Calculated properties

We ran EAM (force field) on intermetallic Co₃Pt₂Pd₂Ni (space group P-4m2, no. 115) and found that its V/N is 12.9 Å³ per atom.
We ran r²SCAN+SOC on intermetallic La₆InSn₂ (space group P-62m, no. 189) and found that its formation energy per atom is -0.63 eV per atom.
When intermetallic Mn₂AgAl₃ (space group P4/mmm, no. 123) (uniaxial strain ∥ [001]: -4.5%, transverse dimensions constant) is calculated with GGA-PBEsol, the tension-positive uniaxial stress is -6.184 GPa.
When ordered CsAl₀.₅Ga₀.₅C₂O₆ (space group P-1, no. 2) ([100] axis strained uniaxially by -1%) is calculated with PET-OMat-S (machine-learned potential), the strain energy is 0.537 meV/atom and the tension-positive uniaxial stress is -1.225 GPa.
When ordered Ga₂SiTe₀.₅Se₀.₅ (space group I-4, no. 82) is calculated with PET-MAD-S 1.6 (machine-learned potential), the V/N is 24.4 Å³ per atom.
When the beryllium cadmium sulfide Be₄CdS₅ (space group P3m1, no. 156) is calculated with HSE, the electron effective mass m* is 0.99 m_e.
We ran DFT-LDA on the strontium platinum hydride SrPtH₄ (space group Immm, no. 71) (+2.25% [001]/[100] shear strain) and found that its electron effective mass m* is 0.25 m_e.
We ran GGA-PBEsol on the lithium iridium tin oxide LiIrSn₂O₆ (space group R3, no. 146) and found that its V/N is 11.3 Å³ per atom.
When SnGe3Si6 (space group Imm2) (+2.25% shear strain between [001] and [010]) is calculated with SCAN, the computed band gap is 0.25 eV.
We ran r²SCAN+D3(BJ) on Hf₂Sn₃S₆Se₄ (space group P3m1, no. 156) (at a pressure of 3 GPa) and found that its V/N is 22.1 Å³ per atom.
We ran MACE-MPA-0 (machine-learned potential) on intermetallic MnFe₁₄Al (space group Cmmm, no. 65) and found that its wavenumber of the lowest-lying optical phonon at the Brillouin zone centre (negative if imaginary) is 105.9 cm^-1.
We ran GGA-PBEsol on TaW₂BC (space group Pmc2₁, no. 26) and found that its wavenumber of the lowest-lying optical phonon at the Brillouin zone centre (negative if imaginary) is 70.63 cm^-1.
When Sr2AsF (space group R-3m) is calculated with SevenNet-l3i5 (machine-learned potential) (remark: doubtful: the cell is unstable against strain in DFT), the elastic constant C11 is 48.17 GPa, the elastic constant C12 is 39.90 GPa, the elastic constant C13 is 30.21 GPa, the elastic constant C33 is 47.32 GPa and the elastic constant C44 is 13.71 GPa.
We ran HSE on ordered Ba₀.₅Ca₀.₅Mg₂Bi₂ (space group Cmmm, no. 65) and found that its formation energy per atom is -0.63 eV per atom.
When BaPb2Te2Se (space group Immm) (on the lattice of SrPb2Te2Se) is calculated with GLLB-SC (remark: doubtful), the hole effective mass (harmonic mean over directions) is 0.240 m_e.
When the lanthanum gold aluminum germanide La₂Au₃Al₄Ge (space group P-4m2, no. 115) (uniaxial strain ∥ [100]: -3%, transverse dimensions constant) is calculated with r²SCAN-L, the density of states N(E) averaged over approximately E_F ± 0.2 eV is 0.373 states/eV per atom.